| Crystal | Space group | System | Functional | Remark | Result |
|---|---|---|---|---|---|
| non-crystalline Al₂O₃ carrying 7.2 OH per nm² of surface | - | Br atom (bonded to Hf; one of 3 alike) of intact adsorbed HfBr4, coverage 0.90 × 10¹⁴ cm⁻² | r2SCAN on r2SCAN+rVV10 geometries | one small patch, and a learned potential made the glass; the surface is metastable, as it has a lower form; a bond of the surface opens | ground-state QTAIM charge of Br -0.58 e; q_Bader(Br) with the core hole (hole charge included) 0.11 e; extra electrons in the adsorbate's Bader volumes with the core hole relative to the ground state (overestimate of charge transfer) 0.18; initial-state ΔBE(Br 3d5/2) range across like atoms (max − min) 0.58 eV |
| OH-terminated m-HfO₂(1̄11) (terminal OH: 2.3 nm⁻², bridging OH: 2.3 nm⁻²) | - | Br atom (bonded to Hf) of intact adsorbed HfBr4, coverage 0.76 × 10¹⁴ cm⁻² | r2SCAN on r2SCAN+rVV10 geometries | at best metastable, as a reacted form is lower; a bond of the surface opens | ground-state QTAIM charge of Br -0.60 e; q_Bader(Br) with the core hole (hole charge included) 0.10 e; extra electrons in the adsorbate's Bader volumes with the core hole relative to the ground state (overestimate of charge transfer) 0.24 |
| Mo | Im3̄m | Brᵢ migration, highest saddle point for 3D diffusion, Br coordinated by 5 Mo, host Mo displaced from lattice sites | r2SCAN meta-GGA | - | Br Bader charge -0.77 e; QTAIM atomic basin volume of Br 15.1 Å3 |